Computed values

With HSE06 hybrid DFT, we obtain for Cl on O's site in LaSb5O12 (space group R-3m) (site 18h at 0.13 0.87 0.72) a (+/−) level relative to the valence band maximum of 3.50 eV and a (+/−) level's depth below the conduction band minimum of 1.20 eV.